First-principles data

At the DFT-r2SCAN level, the (11-1) face of NbW4 intermetallic (space group C2/m) shows a surface energy σ of 3.78 J/m2.

At the DFT-HSE06 level, the lead oxide Pb3O4 (space group Pbam) shows a calculated minimum direct band gap of 2.57 eV.

According to strained cells' stresses (r2SCAN+rVV10), the gallium sulfide GaS2 (space group P-1) has a longitudinal elastic stiffness given to AMSET of 47 GPa.

According to DFT-r2SCAN, Sr2Pt6Zn3 (space group R-3c) has a volume of 18.6 Å³ per atom.